First-principles data

Compound & Space group & Method & Remark & Formation energy [eV atom⁻¹] \\
\hline
MgHg4Zn3Se8 & P3m1 & GAM & doubtful: it includes the strain energy of another functional's geometry & -0.28 \\